Relaxed structures from a DFT study of an O vacancy near the interface of orthorhombic HfO2(100) on amorphous SiO2

They can include metastable forms and reference structures, such as a clean host or a free molecule. Learned potentials proposed many of the starting structures, and made any amorphous part.

A periodic cell (Hf50O173Si37, charge +2), relaxed in r2SCAN:
260
Lattice="11.2608 0 0 0.0512 11.2991 0 0 0 25.829" pbc="T T T"
O 9.624 7.995 0.024
O 11.16 10.245 0.028
O 6.716 1.079 0.102
O 2.847 6.032 0.182
O 4.91 7.657 0.21
O 9.27 1.904 0.28
O 0.309 6.765 0.349
O 7.215 8.841 0.274
O 4.845 4.141 0.442
O 2.448 10.937 0.396
Hf 2.414 1.851 0.931
Hf 9.066 4.113 0.938
Hf 1.067 4.953 0.931
Hf 3.537 9.307 1.087
Hf 11.249 8.594 1.178
Hf 6.807 10.701 1.228
Hf 5.887 2.785 1.339
Hf 4.608 5.89 1.271
Hf 10.426 0.62 1.421
Hf 8.189 7.388 1.412
O 8.757 10.694 1.747
O 4.233 1.581 1.774
O 10.859 3.683 1.84
O 6.539 6.186 1.887
O 1.843 8.424 1.911
O 7.678 3.319 2.413
O 2.024 3.403 2.439
O 5.335 10.055 2.395
O 0.953 1.095 2.451
O 8.857 5.586 2.58
O 4.152 7.888 2.646
O 9.904 7.9 2.56
O 6.484 1.015 2.706
O 3.263 5.569 2.694
O 11.002 10.195 2.672
O 0.737 6.089 2.967
O 7.49 8.609 3.02
O 3.027 10.665 3.03
O 9.772 1.615 3.122
O 5.306 3.936 3.069
Hf 4.61 0.509 3.582
Hf 0.274 2.838 3.597
Hf 7.025 5.086 3.632
Hf 2.417 7.288 3.6
Hf 9.244 9.656 3.696
Hf 5.635 8.55 3.947
Hf 7.927 1.807 4.001
Hf 3.429 4.043 4.013
Hf 10.27 6.271 4.002
Hf 1.268 10.835 3.962
O 3.47 1.938 4.459
O 10.302 4.206 4.529
O 5.792 6.48 4.496
O 1.257 8.739 4.518
O 8.069 11.049 4.527
O 0.51 1.28 5.023
O 5.045 10.307 5.005
O 7.279 3.547 5.061
O 2.733 5.798 5.141
O 9.537 8.069 5.053
O 1.674 3.529 5.242
O 8.428 5.8 5.202
O 3.922 8.043 5.248
O 10.672 10.332 5.248
O 6.145 1.288 5.294
O 6.918 8.777 5.696
O 2.437 11.028 5.74
O 9.123 2.005 5.78
O 4.649 4.233 5.751
O 0.157 6.489 5.753
Hf 0.083 8.586 6.242
Hf 6.828 10.837 6.245
Hf 2.3 1.779 6.256
Hf 9.076 4.066 6.264
Hf 4.545 6.314 6.255
Hf 10.336 0.614 6.574
Hf 5.841 2.849 6.633
Hf 8.096 7.39 6.564
Hf 3.629 9.621 6.583
Hf 1.357 5.108 6.66
O 6.387 6.203 7.126
O 4.116 1.71 7.171
O 10.897 3.938 7.192
O 1.908 8.485 7.154
O 8.646 10.766 7.168
O 0.828 1.138 7.604
O 9.87 7.921 7.642
O 5.379 10.182 7.609
O 7.61 3.406 7.712
O 3.15 5.626 7.727
O 8.749 5.647 7.81
O 11.03 10.164 7.8
O 6.513 1.118 7.93
O 4.256 7.925 7.853
O 1.991 3.376 7.97
O 7.506 8.498 8.348
O 0.767 6.23 8.388
O 3.059 10.757 8.398
O 9.762 1.692 8.465
O 5.232 3.908 8.459
Hf 9.211 9.673 8.834
Hf 4.722 0.594 8.892
Hf 0.181 2.861 8.943
Hf 6.906 5.193 8.86
Hf 2.5 7.411 8.88
Hf 1.207 10.814 9.131
Hf 10.154 6.37 9.16
Hf 7.919 1.877 9.281
Hf 3.417 4.064 9.319
Hf 5.678 8.617 9.255
O 5.609 6.489 9.71
O 1.277 8.786 9.712
O 10.22 4.282 9.836
O 3.534 1.972 9.937
O 8.247 11.177 9.957
O 0.717 1.24 10.151
O 9.561 8.12 10.233
O 5.193 10.385 10.169
O 2.715 5.825 10.315
O 10.69 10.336 10.321
O 7.212 3.65 10.37
O 8.329 5.935 10.369
O 6.143 1.366 10.543
O 3.88 8.151 10.556
O 1.579 3.555 10.683
O 11.236 6.503 11.008
O 6.941 8.858 10.962
O 9.024 2.154 11.189
O 4.563 4.234 11.201
O 2.443 10.953 11.312
Hf 0.105 8.602 11.422
Hf 2.301 1.654 11.481
Hf 8.928 4.246 11.455
Hf 4.429 6.375 11.487
Hf 9.886 0.339 11.646
Hf 6.726 10.838 11.597
Hf 8.205 7.522 11.843
Hf 5.902 2.894 11.882
Hf 1.26 5.303 11.857
O 6.334 6.399 12.172
O 1.797 8.11 12.289
Hf 3.328 9.396 12.346
O 10.694 3.994 12.541
O 8.458 10.815 12.537
O 0.142 1.393 12.695
O 4.016 1.787 12.796
O 9.873 8.088 12.896
O 10.988 10.213 12.881
O 3.063 5.713 13
O 8.692 5.747 12.955
O 5.02 10.591 12.963
O 6.417 1.274 13.126
O 7.242 3.823 13.181
O 4.593 7.797 13.189
Si 0.166 2.832 13.291
O 1.801 3.238 13.289
Si 6.074 7.264 13.589
O 7.273 8.29 13.555
Si 4.982 0.76 13.682
O 0.747 5.844 13.755
Si 10.311 9.22 13.998
Si 7.694 5.127 14.105
O 2.683 9.83 14.19
Si 2.202 6.082 14.38
O 6.4 6.023 14.623
O 0.308 8.666 14.839
O 0.247 2.837 14.981
Si 1.954 3.362 14.955
O 9.19 9.622 15.094
O 2.536 7.391 15.232
Si 1.871 8.886 15.202
O 4.806 0.873 15.295
O 2.425 4.79 15.416
O 8.617 4.947 15.423
O 2.661 2.14 15.626
O 0.303 0.309 16.003
Si 11.049 1.786 16.289
O 9.454 1.829 16.373
Si 4.091 1.876 16.367
O 9.43 7.344 16.354
O 4.865 3.305 16.491
Si 9.144 8.935 16.58
Si 9.317 5.765 16.653
O 1.784 9.521 16.707
O 10.717 4.985 16.972
O 7.343 3.124 17.138
Si 0.534 10.434 17.168
O 0.528 2.654 17.419
O 7.717 9.149 17.362
O 10.387 9.638 17.383
Si 8.561 2.251 17.689
Si 5.931 3.697 17.67
O 3.764 1.358 17.862
Si 10.937 3.864 18.139
O 6.034 5.258 18.086
O 8.566 5.586 18.055
O 8.029 0.951 18.46
O 0.868 11.295 18.494
O 9.567 3.127 18.618
Si 7.016 8.946 18.848
O 5.543 2.844 18.98
Si 7.286 5.861 18.977
O 5.401 9.061 19.134
Si 4.295 1.882 19.332
O 7.304 7.428 19.283
O 0.524 4.39 19.359
O 1.217 6.933 19.689
O 7.72 10.024 19.824
Si 8.363 0.176 19.852
O 9.939 0.044 19.994
Si 0.27 10.965 19.97
O 4.824 0.613 20.143
O 0.451 9.383 20.103
O 3.283 2.678 20.333
O 7.418 5.084 20.376
Si 1.093 5.475 20.383
O 3.015 8.782 20.369
Si 1.491 8.267 20.575
Si 4.626 8.804 20.564
O 2.562 5.092 20.884
O 0.943 0.494 21.127
O 7.878 1.059 21.091
O 5.031 4.416 21.139
O 5.111 7.446 21.305
Si 3.534 3.927 21.384
Si 4.705 0.202 21.713
Si 6.527 4.663 21.659
O 0.13 5.554 21.678
O 5.03 9.924 21.666
O 1.065 7.958 22.111
O 3.255 0.493 22.295
O 7.143 3.314 22.267
Si 7.217 1.718 22.382
Si 1.686 0.696 22.532
O 5.765 1.042 22.593
O 6.448 5.813 22.796
Si 0.42 6.648 22.84
Si 5.407 7.054 22.855
O 3.374 3.691 22.986
O 1.385 2.168 23.136
O 4.036 6.716 23.632
O 1.263 10.903 23.644
O 8.125 1.447 23.706
O 10.319 6.803 23.683
O 6.127 8.25 23.707
O 1.571 6.212 23.873
Si 2.519 2.871 24.099
Si 2.783 6.97 24.656
O 3.322 1.756 24.933
Si 7.914 1.928 25.213
O 2.6 8.495 25.169
Si 5.846 8.691 25.216
Si 1.153 11.081 25.228
Si 10.118 6.445 25.261
O 1.88 3.592 25.467
O 10.618 4.786 25.492
O 7.412 3.423 25.6
O 5.178 10.115 25.612
O 0.594 1.25 25.755
O 8.58 5.894 25.812

A periodic cell (Hf50O173Si37, charge +2), relaxed in r2SCAN:
260
Lattice="11.2608 0 0 0.0512 11.2991 0 0 0 25.829" pbc="T T T"
O 11.136 10.261 0.013
O 6.7 1.105 0.113
O 2.845 6.034 0.167
O 4.91 7.67 0.196
O 9.261 1.942 0.314
O 0.308 6.775 0.316
O 7.216 8.859 0.254
O 4.838 4.156 0.419
O 2.43 10.932 0.362
Hf 2.403 1.859 0.915
Hf 9.062 4.136 0.931
Hf 1.065 4.963 0.901
Hf 3.526 9.298 1.026
Hf 11.238 8.602 1.146
Hf 6.792 10.711 1.209
Hf 5.876 2.807 1.33
Hf 4.605 5.9 1.254
Hf 10.421 0.634 1.409
Hf 8.188 7.403 1.377
O 8.743 10.716 1.735
O 4.222 1.606 1.762
O 10.856 3.713 1.829
O 6.539 6.204 1.86
O 1.835 8.442 1.876
O 0.942 1.114 2.427
O 7.668 3.343 2.408
O 2.021 3.42 2.421
O 5.318 10.076 2.368
O 9.89 7.923 2.527
O 8.852 5.61 2.561
O 4.145 7.912 2.62
O 6.471 1.032 2.704
O 3.25 5.593 2.67
O 10.995 10.208 2.651
O 0.729 6.122 2.942
O 5.296 3.976 3.045
O 7.478 8.634 2.993
O 3.014 10.696 3.011
O 9.764 1.634 3.111
Hf 4.59 0.53 3.559
Hf 0.265 2.864 3.576
Hf 7.019 5.116 3.611
Hf 2.41 7.316 3.569
Hf 9.228 9.683 3.666
Hf 5.625 8.579 3.92
Hf 1.259 10.857 3.937
Hf 7.916 1.834 3.983
Hf 3.422 4.072 3.99
Hf 10.266 6.299 3.973
O 3.476 1.971 4.447
O 10.294 4.24 4.504
O 5.785 6.513 4.468
O 1.252 8.763 4.495
O 8.07 11.077 4.522
O 0.507 1.303 4.983
O 7.269 3.583 5.046
O 9.53 8.097 5.026
O 5.044 10.337 4.987
O 2.732 5.83 5.109
O 1.665 3.56 5.212
O 8.421 5.836 5.18
O 3.916 8.077 5.229
O 10.663 10.356 5.223
O 6.148 1.322 5.302
O 4.644 4.264 5.732
O 0.156 6.524 5.726
O 6.91 8.81 5.678
O 2.441 11.058 5.716
O 9.118 2.051 5.756
Hf 2.295 1.81 6.227
Hf 9.062 4.106 6.234
Hf 4.549 6.345 6.232
Hf 0.073 8.609 6.209
Hf 6.817 10.87 6.233
Hf 10.316 0.645 6.528
Hf 8.091 7.427 6.542
Hf 5.837 2.888 6.627
Hf 1.366 5.145 6.622
Hf 3.633 9.656 6.561
O 10.895 3.979 7.148
O 6.396 6.231 7.096
O 1.894 8.56 7.148
O 4.104 1.76 7.179
O 8.624 10.822 7.166
O 0.801 1.161 7.527
O 9.859 7.961 7.625
O 5.373 10.228 7.608
O 7.613 3.446 7.695
O 3.145 5.662 7.68
O 8.759 5.689 7.794
O 4.254 7.961 7.83
O 10.987 10.188 7.762
O 1.999 3.399 7.92
O 6.498 1.17 7.951
O 7.499 8.55 8.331
O 9.749 1.738 8.443
O 0.763 6.259 8.359
O 3.058 10.807 8.384
O 5.244 3.958 8.451
Hf 6.934 5.236 8.841
Hf 9.186 9.72 8.824
Hf 4.701 0.659 8.902
Hf 0.163 2.927 8.861
Hf 2.501 7.43 8.855
Hf 1.187 10.776 9.035
Hf 10.157 6.428 9.146
Hf 5.668 8.686 9.237
Hf 7.921 1.924 9.275
Hf 3.415 4.065 9.301
O 5.657 6.562 9.665
O 1.246 8.795 9.682
O 10.233 4.329 9.802
O 0.744 1.253 9.985
O 3.542 2.001 10.006
O 8.232 11.221 9.979
O 2.75 5.832 10.237
O 9.559 8.179 10.218
O 5.169 10.447 10.18
O 10.693 10.404 10.317
O 7.268 3.715 10.357
O 8.364 5.977 10.369
O 3.868 8.197 10.518
O 6.14 1.44 10.575
O 1.554 3.601 10.59
O 11.239 6.551 11.011
O 6.915 8.913 10.957
O 9.004 2.187 11.199
O 4.622 4.263 11.174
Hf 2.067 1.625 11.369
Hf 4.472 6.433 11.4
Hf 0.1 8.669 11.42
O 2.408 10.965 11.355
Hf 9.016 4.287 11.469
Hf 6.677 10.907 11.603
Hf 9.815 0.347 11.668
Hf 1.234 5.297 11.816
Hf 8.207 7.569 11.823
Hf 6.014 3.019 11.878
O 6.36 6.41 12.151
O 1.78 8.187 12.279
Hf 3.319 9.425 12.402
O 0.162 1.448 12.473
O 10.807 3.973 12.481
O 8.395 10.813 12.558
O 3.06 5.806 12.777
O 9.88 8.12 12.868
O 10.958 10.256 12.923
O 8.748 5.797 12.961
O 4.876 10.879 12.978
O 6.481 1.343 13.131
O 4.627 7.838 13.147
O 1.857 2.99 13.237
O 7.338 3.866 13.182
Si 0.178 2.785 13.355
O 4.243 2.325 13.451
O 7.275 8.32 13.535
Si 6.095 7.274 13.567
O 0.914 5.575 13.824
Si 5.144 0.89 13.899
Si 10.341 9.198 14.022
Si 7.762 5.171 14.121
Si 2.404 5.904 14.302
O 2.737 9.694 14.269
Si 3.052 3.086 14.38
O 6.435 6.044 14.603
O 10.963 2.549 14.825
O 0.343 8.553 14.786
O 3.162 4.579 14.934
O 9.226 9.562 15.13
O 2.579 7.209 15.218
Si 1.895 8.711 15.226
O 4.992 0.782 15.502
O 8.63 4.944 15.453
O 2.797 2.073 15.595
O 0.363 0.18 15.965
Si 10.983 1.645 16.181
O 9.468 7.294 16.396
Si 4.123 1.774 16.509
O 9.423 1.467 16.558
O 4.91 3.2 16.605
Si 9.186 8.882 16.624
Si 9.367 5.714 16.696
O 1.785 9.343 16.726
O 10.759 4.932 16.976
O 7.404 3.03 17.205
Si 0.587 10.351 17.154
O 0.505 2.545 17.272
O 7.762 9.099 17.411
O 10.432 9.574 17.414
Si 8.592 2.115 17.787
Si 6 3.599 17.753
O 3.745 1.278 17.984
Si 11.001 3.74 18.069
O 6.089 5.166 18.146
O 8.62 5.524 18.099
O 0.961 11.204 18.474
O 7.941 0.924 18.644
O 9.632 3.043 18.622
Si 7.074 8.877 18.899
Si 7.341 5.785 19.021
O 5.587 2.757 19.063
O 5.459 9.023 19.174
O 0.612 4.267 19.294
O 7.333 7.352 19.318
Si 4.329 1.817 19.43
O 1.195 6.855 19.643
O 10.004 0.008 19.95
Si 8.415 0.08 19.939
O 7.808 9.91 19.901
Si 0.334 10.912 19.941
O 0.49 9.331 20.116
O 4.865 0.549 20.234
Si 1.1 5.385 20.325
O 3.048 8.66 20.326
O 3.315 2.621 20.413
O 7.473 5.013 20.427
Si 1.512 8.179 20.534
Si 4.649 8.723 20.573
O 2.577 5.06 20.863
O 1.014 0.458 21.089
O 5.046 4.412 21.141
O 7.982 0.888 21.244
O 5.161 7.368 21.306
Si 3.553 3.917 21.399
O 0.142 5.464 21.635
Si 6.544 4.591 21.681
O 4.989 9.825 21.715
Si 4.723 0.11 21.791
O 1.104 7.862 22.074
O 7.099 3.202 22.26
O 3.28 0.443 22.368
Si 7.24 1.616 22.439
Si 1.704 0.676 22.516
O 5.811 0.9 22.683
O 6.467 5.732 22.834
Si 0.434 6.565 22.794
Si 5.438 6.987 22.859
O 3.394 3.708 23.006
O 1.413 2.157 23.106
O 4.05 6.684 23.623
O 10.333 6.761 23.638
O 1.221 10.903 23.623
O 6.161 8.191 23.704
O 8.164 1.432 23.764
O 1.574 6.15 23.857
Si 2.526 2.868 24.087
Si 2.78 6.942 24.62
O 3.325 1.759 24.933
O 2.599 8.474 25.123
Si 7.911 1.949 25.242
Si 10.119 6.447 25.222
Si 5.854 8.688 25.189
Si 1.128 11.093 25.204
O 1.871 3.588 25.452
O 10.612 4.789 25.476
O 7.403 3.445 25.601
O 5.181 10.116 25.568
O 0.579 1.262 25.735
O 8.578 5.907 25.788
O 9.624 8.001 25.807

A periodic cell (Hf50O173Si37), relaxed in r2SCAN:
260
Lattice="11.2608 0 0 0.0512 11.2991 0 0 0 25.829" pbc="T T T"
O 11.166 10.227 0.027
O 2.864 6.015 0.142
O 6.704 1.09 0.15
O 4.934 7.647 0.186
O 7.241 8.843 0.241
O 9.272 1.935 0.322
O 0.349 6.771 0.303
O 4.83 4.135 0.439
O 2.456 10.922 0.378
Hf 2.408 1.852 0.94
Hf 9.084 4.13 0.97
Hf 1.089 4.973 0.972
Hf 3.551 9.291 1.059
Hf 11.263 8.579 1.175
Hf 6.816 10.688 1.242
Hf 4.617 5.89 1.269
Hf 10.435 0.621 1.433
Hf 5.877 2.803 1.373
Hf 8.202 7.386 1.391
O 8.768 10.712 1.732
O 4.227 1.592 1.772
O 10.879 3.699 1.856
O 6.561 6.175 1.857
O 1.867 8.421 1.88
O 0.968 1.095 2.443
O 7.689 3.322 2.427
O 2.037 3.398 2.447
O 5.326 10.057 2.382
O 9.905 7.904 2.538
O 8.875 5.597 2.575
O 4.175 7.877 2.611
O 6.477 1.014 2.714
O 3.239 5.571 2.662
O 11.012 10.197 2.663
O 0.743 6.115 2.938
O 7.492 8.641 2.967
O 3.034 10.671 3.024
O 9.791 1.62 3.116
O 5.31 3.976 3.055
Hf 4.611 0.513 3.591
Hf 0.29 2.842 3.619
Hf 7.053 5.098 3.641
Hf 2.449 7.311 3.606
Hf 9.259 9.663 3.697
Hf 5.647 8.569 3.944
Hf 7.938 1.816 4.004
Hf 3.441 4.063 4.022
Hf 10.296 6.281 4.016
Hf 1.276 10.848 3.97
O 3.511 1.962 4.466
O 10.338 4.225 4.522
O 5.819 6.503 4.467
O 1.26 8.753 4.482
O 8.084 11.056 4.511
O 0.535 1.293 5.023
O 7.292 3.558 5.035
O 9.558 8.079 5.028
O 5.066 10.328 5.015
O 2.762 5.814 5.122
O 1.702 3.537 5.237
O 8.46 5.797 5.191
O 3.93 8.066 5.199
O 10.69 10.351 5.239
O 6.17 1.3 5.287
O 6.943 8.794 5.644
O 9.152 2.023 5.737
O 4.665 4.247 5.739
O 0.204 6.51 5.732
O 2.468 11.046 5.717
Hf 4.581 6.338 6.25
Hf 0.109 8.617 6.238
Hf 2.355 1.792 6.282
Hf 9.09 4.067 6.278
Hf 6.859 10.868 6.257
Hf 10.351 0.647 6.599
Hf 5.855 2.855 6.647
Hf 8.106 7.407 6.555
Hf 3.669 9.663 6.599
Hf 1.398 5.115 6.665
O 6.426 6.198 7.093
O 1.948 8.516 7.113
O 8.672 10.807 7.147
O 4.149 1.717 7.217
O 10.925 3.982 7.189
O 0.871 1.151 7.596
O 7.609 3.438 7.649
O 9.917 7.924 7.592
O 3.194 5.639 7.724
O 5.444 10.203 7.652
O 8.8 5.648 7.822
O 4.319 7.926 7.754
O 11.025 10.188 7.799
O 6.552 1.147 7.902
O 2.041 3.384 7.937
O 7.549 8.527 8.228
O 9.771 1.797 8.386
O 0.817 6.219 8.374
O 3.112 10.754 8.362
O 5.272 3.927 8.459
Hf 2.544 7.42 8.84
Hf 9.227 9.723 8.849
Hf 0.222 2.847 8.908
Hf 6.963 5.181 8.877
Hf 4.828 0.619 9.021
Hf 10.208 6.47 9.116
Hf 1.267 10.797 9.137
Hf 5.7 8.675 9.196
Hf 7.893 1.901 9.359
Hf 3.483 4.017 9.363
O 1.223 8.723 9.615
O 5.712 6.578 9.706
O 3.617 1.976 10.02
O 10.527 4.439 9.992
O 8.468 11.242 9.97
O 0.639 1.24 10.121
O 9.616 8.177 10.169
O 7.444 3.71 10.258
O 8.438 5.981 10.339
O 3.863 8.168 10.33
O 5.113 10.327 10.292
O 2.714 5.822 10.371
O 10.758 10.348 10.379
O 6.287 1.192 10.487
O 1.668 3.466 10.566
O 7.184 8.96 10.672
O 11.245 6.663 10.996
O 2.263 10.867 11.028
O 9.264 2.277 11.104
O 4.708 4.45 11.127
Hf 9.028 4.265 11.411
Hf 4.471 6.584 11.399
Hf 0.239 8.698 11.432
Hf 2.21 1.572 11.516
Hf 1.018 5.133 11.541
Hf 6.863 10.783 11.591
Hf 10.043 0.479 11.664
Hf 8.314 7.575 11.717
O 6.39 6.673 12.159
O 1.959 8.408 12.259
Hf 3.373 9.772 12.443
O 8.405 0.049 12.591
O 0.393 1.624 12.631
O 10.783 4.062 12.683
O 8.605 5.73 12.943
O 9.923 8.14 12.865
O 3.253 0.605 13.027
Hf 4.972 3.857 12.975
O 4.654 8.159 12.975
O 10.977 10.321 12.969
O 2.925 3.207 13.104
O 7.312 8.8 13.141
O 5.425 10.701 13.106
O 1.563 5.892 13.232
O 5.449 1.997 13.281
Si 6.157 7.739 13.429
O 4.097 5.708 13.479
Si 0.058 2.858 13.655
Si 4.698 0.696 13.809
O 6.697 4.285 13.829
Si 10.372 9.23 14.02
Si 7.618 5.518 14.255
Si 2.718 6.007 14.345
O 2.794 9.787 14.349
Si 2.111 3.305 14.56
O 10.243 2.28 14.71
O 6.657 6.808 14.677
O 0.379 8.571 14.775
O 9.229 9.573 15.117
Si 1.927 8.791 15.24
O 2.523 4.697 15.293
O 2.655 7.325 15.257
O 4.662 0.713 15.447
O 8.541 5.197 15.531
O 2.575 2.15 15.583
O 0.223 0.198 15.933
Si 10.644 1.565 16.119
Si 3.937 1.834 16.382
O 4.833 3.219 16.449
O 9.486 7.421 16.545
Si 9.152 8.998 16.646
O 1.735 9.423 16.745
O 9.226 1.23 16.8
Si 9.332 5.847 16.773
O 0.248 2.596 17.041
O 10.711 5.03 16.977
O 7.322 3.028 17.195
Si 0.539 10.432 17.151
O 7.698 9.225 17.386
O 10.378 9.684 17.455
Si 5.891 3.634 17.62
O 3.613 1.393 17.91
Si 8.449 2.122 17.896
Si 10.902 3.768 17.992
O 6.042 5.215 17.978
O 8.605 5.576 18.172
O 0.861 0 18.475
O 9.547 3.092 18.605
Si 6.977 8.94 18.845
O 7.734 1.083 18.89
Si 7.231 5.822 18.941
O 5.412 2.901 18.973
O 5.365 9.098 19.139
O 0.568 4.243 19.218
O 7.188 7.394 19.202
Si 4.207 1.899 19.344
O 1.105 6.86 19.596
O 9.914 0.017 19.866
O 7.725 9.915 19.896
Si 0.254 10.947 19.915
Si 8.33 0.082 20.008
O 0.447 9.363 20.056
O 4.799 0.65 20.159
O 7.314 5.057 20.348
Si 1.039 5.376 20.261
O 2.982 8.642 20.313
O 3.195 2.65 20.379
Si 1.433 8.184 20.49
Si 4.582 8.771 20.549
O 2.528 5.091 20.797
O 0.86 0.462 21.13
O 4.961 4.375 21.189
O 5.142 7.439 21.291
O 8.005 0.742 21.419
Si 3.449 3.923 21.387
Si 6.477 4.593 21.642
O 0.114 5.445 21.601
Si 4.643 0.201 21.712
O 4.905 9.911 21.658
O 0.998 7.871 22.02
O 7.119 3.207 22.15
O 3.192 0.52 22.277
Si 1.62 0.688 22.523
Si 7.195 1.632 22.456
O 5.719 0.993 22.624
O 6.441 5.748 22.784
Si 0.409 6.549 22.768
Si 5.425 7.018 22.837
O 3.248 3.722 22.987
O 1.305 2.151 23.142
O 4.046 6.694 23.598
O 10.324 6.711 23.641
O 1.238 10.885 23.641
O 6.152 8.213 23.688
O 8.089 1.489 23.796
O 1.584 6.182 23.804
Si 2.441 2.862 24.105
Si 2.783 6.944 24.615
O 3.273 1.749 24.908
O 2.623 8.474 25.123
Si 10.143 6.426 25.241
Si 5.869 8.68 25.194
Si 1.152 11.069 25.228
Si 7.899 1.957 25.293
O 1.849 3.582 25.489
O 10.639 4.782 25.517
O 5.199 10.105 25.586
O 7.396 3.45 25.651
O 0.587 1.236 25.752
O 8.597 5.887 25.796
O 9.651 7.978 25.82
